crystal, space group, theory, result
Hf2TaTiSi8, "Pm, no. 6", GGA-PBEsol, average distance d_avg from Ti to the 10 nearest atoms 2.676 angstrom; average distance d_avg from Ta to the 10 nearest atoms 2.727 angstrom
HfTiV2Si8, "Cm, no. 8", GGA-PBE, average distance d_avg from Ti to the 10 nearest atoms 2.701 angstrom; average distance d_avg from Hf to the 10 nearest atoms 2.736 angstrom